1. bare θ-TaN(0001), ending in Ta, surface Ta atom (bonded to 3 N, and to Mo and Cl of the adsorbate; level with the adsorbate-free surface's top heavy atom) beside reacted MoO2Cl2 (split into ClMo (on Ta), 2 × O (on Ta) and Cl (on Ta)), surface concentration Γ = 1.12 nm⁻²: PBEsol ΔSCF on r2SCAN+rVV10 geometries (remark: its lab check passed, but had no case like this; the surface is metastable, as it has a lower form; its calibration, in a metal, may not carry over; other products may be lower) Ta 4f7/2 BE (vs. E_F, one-point calibration to experiment) 22.43 eV
2. pristine Ta(110), surface Ta atom (bonded to H and 10 Ta, and to O of the adsorbate; 0.1 Å above the adsorbate-free surface's top heavy atom) beside reacted OH (split into O (on Ta) and H (on Ta)), surface concentration Γ = 0.81 nm⁻²: PBEsol ΔSCF on r2SCAN+rVV10 geometries (remark: other products may be lower) Ta 4f7/2 BE (vs. E_F, one-point calibration to experiment) 22.31 eV, Ta 4f7/2 relative binding energy (substrate line set to zero) 0.75 eV
3. OH-terminated amorphous Al2O3 (7.2 OH nm⁻²), Ta atom (in C16H41N4Ta; bonded to 4 N, and to O of the surface) of reacted Ta(NtBu)(NEt2)3 (turned into C16H41N4Ta (with H2 from the slab, on O)), surface concentration Γ = 0.45 nm⁻²: r2SCAN ΔSCF on r2SCAN+rVV10 geometries (remark: its lab check passed, but had no case like this; one small patch, and a learned potential made the glass; the surface is metastable, as it has a lower form; its calibration, in a metal, may not carry over; other products may be lower; less sure for a transition metal in a compound) Ta 4f7/2 core ionization energy (relative to the vacuum level of the surface with no adsorbate, calibrated using one experimental peak) 29.59 eV
4. Si0.5Ge0.5(100)(2×1) surface with one hydrogen atom bonded to each end of every dimer, Ta atom (bonded to H and 5 Cl) of intact adsorbed TaCl5, surface concentration Γ = 0.82 nm⁻²: PBEsol ΔSCF on r2SCAN+rVV10 geometries (remark: its lab check passed, but had no case like this; one random arrangement of the alloy; its calibration, in a metal, may not carry over; less sure, as electrons probably drifted into a level that the hole pulls down; less sure for a transition metal in a compound) Ta 4f7/2 core ionization energy (relative to the vacuum level of the surface with no adsorbate, calibrated using one experimental peak) 30.84 eV